Calculated properties

Formula	System	Theory	Remark	¹⁷O quadrupolar coupling constant C_Q [MHz]	Quadrupole asymmetry parameter η
InGaZnO₄ in a low-density amorphous state at 5.24 g/cm³	O atom (bonded to 1 In and 2 Ga; 2.79 Å from the defect) at an O vacancy (charge +2; the missing O was bonded to 2 Ga and 1 Zn; nearest metals Zn at 2.8 Å, Ga at 3.0 Å, Ga at 3.1 Å, Ga at 3.1 Å and Zn at 3.1 Å)	r²SCAN	such values missed their lab check; a learned potential made the glass; includes a lasting rearrangement of the glass	5.78	0.17